Calculated properties

AlCu in Pm-3m, cubic, using the NiAl cell parameters by EAM (force field) (remark: without LO-TO splitting) -> highest-frequency Γ mode without LO–TO splitting 271 cm^-1
BGaP2 in P3m1, trigonal by PET-OMAD-S (machine-learned potential) (remark: without LO-TO splitting) -> highest-frequency Γ mode without LO–TO splitting 716 cm^-1